Compound, Symmetry, System, Functional, Surface energy per unit area [J m-2]
GdRu2Al10(100), Cmcm, -, DFT (r2SCAN), 1.39
SrRhCd2(170), Cmcm, -, DFT (r2SCAN), 0.76
NbCuSi, P4/nmm, (110) surface, DFT (r2SCAN), 2.12
CsAg3Te3, Pm-3n, (110) surface, DFT (r2SCAN), 0.27